DFT results

- Co3Ni2 in R-3m: EAM (force field) lowest Γ-point phonon frequency excluding acoustic modes (imaginary reported as negative) 78.23 cm^-1
- Ta4Ir in I4/m: SevenNet-0 (machine-learned potential) lowest Γ-point phonon frequency excluding acoustic modes (imaginary reported as negative) 73.10 cm^-1
- L12 TiPd3 in Pm-3m, +2.4% biaxial strain in (111), no Poisson relaxation: DFT (LDA) lowest Γ-point phonon frequency excluding acoustic modes (imaginary reported as negative) 117.7 cm^-1
- KCaClBr2 in Cmcm: PET-MAD-S 1.6 (machine-learned potential) lowest Γ-point phonon frequency excluding acoustic modes (imaginary reported as negative) 44.61 cm^-1
- CaNiSi2 in R-3m: PET-OMat-S (machine-learned potential) lowest Γ-point phonon frequency excluding acoustic modes (imaginary reported as negative) 120.6 cm^-1
- Hg5ZnSe5Te in P3: Stillinger-Weber (force field) lowest Γ-point phonon frequency excluding acoustic modes (imaginary reported as negative) 47.10 cm^-1
- AlB2-type hafnium diboride, uniaxial [0001] strain of +3%, laterally clamped: DFT-r2SCAN lowest Γ-point phonon frequency excluding acoustic modes (imaginary reported as negative) 421.5 cm^-1
- YRu2GeP in I4mm: MACE-MPA-0 (machine-learned potential) lowest Γ-point phonon frequency excluding acoustic modes (imaginary reported as negative) 95.39 cm^-1